DFT results

Ni6PtFe in P4/mmm, #123, +0.5% biaxial strain in the (110) plane; PBEsol; strain normal to the (110) plane: -0.349 %
LuNi2B2C (lutetium nickel borocarbide) in I4/mmm, #139, +3.6% biaxial strain in the (110) plane; PBEsol; strain normal to the (110) plane: -1.629 %
VMnLiF6 in P42nm, #102, -2.25% biaxial strain in the (110) plane; r2SCAN; strain normal to the (110) plane: 1.295 %
NaLaHf2O6 in I-42m, -2% biaxial strain in the (110) plane; r2SCAN; strain normal to the (110) plane: 1.218 %
MnBaPAs in I4/mmm, #139, +1.6% biaxial strain in the (110) plane; PBEsol; strain normal to the (110) plane: -0.760 %
LaIrSi3 in I4mm, -2.25% biaxial strain in the (110) plane; r2SCAN; strain normal to the (110) plane: 1.972 %
InLiO in P4/mmm, -1.6% biaxial strain in the (110) plane; LDA; strain normal to the (110) plane: 1.831 %
NbRuSr2O6 in P4/mmm, #123, -0.8% biaxial strain in the (110) plane; PBE; strain normal to the (110) plane: 0.652 %
VSrSb2 in I4/mmm, #139, -0.5% biaxial strain in the (110) plane; PBEsol; strain normal to the (110) plane: 0.382 %
TiCuRbN2 in P-4m2, #115, +1.6% biaxial strain in the (110) plane; PBEsol; strain normal to the (110) plane: -0.426 %
alpha-VSr2O4 in I4/mmm, #139, +1.5% biaxial strain in the (110) plane; r2SCAN; strain normal to the (110) plane: -0.935 %
TaRu in P4/mmm, -1% biaxial strain in the (110) plane; PBEsol; strain normal to the (110) plane: 1.299 %
Li2La2Ti3O10 in I4/mmm, +0.75% biaxial strain in the (110) plane; PBEsol; strain normal to the (110) plane: -0.472 %
Al2Sc4GaN7 in I4mm, #107, +1.5% biaxial strain in the (110) plane; PBE; strain normal to the (110) plane: -0.993 %
Al5CuMoW in P4/mmm, #123, +3% biaxial strain in the (110) plane; PBE; strain normal to the (110) plane: -0.756 %
LiBaTeF in P4/nmm, #129, -2.4% biaxial strain in the (110) plane; PBEsol; strain normal to the (110) plane: 2.062 %
ordered PbZr0.5Ti0.5O3 in P4mm, #99, -2.4% biaxial strain in the (110) plane; PBEsol; strain normal to the (110) plane: 1.784 %
InCuAuCo in F-43m, #216, -1.2% biaxial strain in the (110) plane; LDA (remark: doubtful); strain normal to the (110) plane: 1.110 %
ordered Ta2Mo0.5W0.5Co in P4/mmm, #123, +1.5% biaxial strain in the (110) plane; PBE; strain normal to the (110) plane: -1.277 %
SnZrSr2O6 in P4/m, #83, -0.5% biaxial strain in the (110) plane; PBEsol; strain normal to the (110) plane: 0.296 %
Pb2AlNbO6 in P4/mmm, +3.6% biaxial strain in the (110) plane; PBEsol; strain normal to the (110) plane: -2.400 %
NbTa2HfC4 in I4/mmm, #139, +1.5% biaxial strain in the (110) plane; PBEsol; strain normal to the (110) plane: -0.807 %
CuAu-type InMg, -2% biaxial strain in the (110) plane; PBE; strain normal to the (110) plane: 1.874 %
Al2NP in P-4m2, #115, +2.4% biaxial strain in the (110) plane; PBE; strain normal to the (110) plane: -2.228 %
AlLaCaO4 in I4mm, #107, +3% biaxial strain in the (110) plane; PBE; strain normal to the (110) plane: -1.903 %
MnFeNi6 in P4/mmm, -1.5% biaxial strain in the (110) plane; PBEsol; strain normal to the (110) plane: 1.056 %
SnSi2 in I4/mmm, #139, -2.25% biaxial strain in the (110) plane; PBEsol; strain normal to the (110) plane: 0.729 %
Si2GeSn in P-4m2, +0.5% biaxial strain in the (110) plane; r2SCAN; strain normal to the (110) plane: -0.384 %